DFT results

RPBE run on stannous oxide, 2D sheet, +0.8% in-plane uniaxial strain perpendicular to the shortest lattice vector finished: ionization potential (IP) = 5.17 eV